Simulation summary

We ran r2SCAN+D3(BJ) on substitutional Sb on the Te site in Mo1 Se1 Te1 [P$\bar{6}$m2, no. 187] (1 in 8) (remark: doubtful: the moment doesn't fit the electron count, so bands are partly filled on this k-mesh) and found that its net spin moment of the cell is 0.750 μB and its largest spin moment on one atom is 0.104 μB.